Computed values

HSE06+D3(BJ) predicts that a neutral sulfur-on-iodine antisite defect (3-fold site) in Sb2SSeI2 [Pm, #6] (vs. pure elements, 24 atoms/cell) (remark: doubtful: it includes the strain energy of another functional's geometry) has an E_form of 1.6 eV.

DFT (PBEsol) predicts that a neutral chlorine interstitial in Na2CdSnCl6 [R3, #146] (vs. pure elements, 40 atoms/cell) has an E_form of 0.6 eV.

DFT-LDA predicts that a neutral Se vacancy (site 1 of 2) in Hg3Zn5S6Se2 [P3m1] (48-atom cell, from the pure elements) (remark: doubtful: it includes the strain energy of another functional's geometry) has an E_form of 1.0 eV.

r²SCAN+rVV10 gives a neutral Pt-on-Al antisite (11-fold site) in Co2PtCu4Al3 [P3m1] (30-atom cell, from the pure elements) an E_form of -0.5 eV.

PBEsol+D3(BJ) predicts that a neutral phosphorus-on-aluminum antisite defect (site 2 of 2) in Ga3Al4P7 [R3, #146] (vs. pure elements, 28 atoms/cell) (remark: doubtful: it includes the strain energy of another functional's geometry) has an E_form of 3.0 eV.

rVV10 gives a neutral O interstitial in Hf5S2Se6Te2 [P3m1] (45-atom cell, from the pure elements) an E_form of -2.4 eV.

AM05 predicts that a neutral helium interstitial defect in NaCaLuH6 [P-6, #174] (vs. pure elements, 27 atoms/cell) (remark: doubtful: it includes the strain energy of another functional's geometry) has an E_form of 0.8 eV.

MACE-MPA-0 (machine-learned potential) gives the neutral lanthanum vacancy in LaVNiP2 [I-4m2, #119] (vs. pure elements, 25 atoms/cell) an E_form of 3.3 eV.

HSE06 hybrid DFT gives the neutral phosphorus vacancy (site 2 of 2) in MgP2 [Pna21, #33] (in the magnesium-rich limit, using a cell of 48 atoms) (remark: doubtful: it includes the strain energy of another functional's geometry) an E_form of 2.0 eV.

SevenNet-l3i5 (machine-learned potential) predicts that a neutral copper interstitial in Y5AgCu2 [I4/mcm, #140] (vs. pure elements, 32 atoms/cell) has an E_form of 0.1 eV.

MS0 gives a neutral P vacancy (6-fold site) in ZrFe6P4 [P-6m2] (33-atom cell, from the pure elements) (remark: doubtful: it includes the strain energy of another functional's geometry) an E_form of 2.4 eV.

DFT (PBEsol) gives the neutral aluminum vacancy (next to 1 As and 3 P) in Ga2AlP2As [P3m1, #156] (vs. pure elements, 36 atoms/cell) (remark: doubtful) an E_form of 4.4 eV.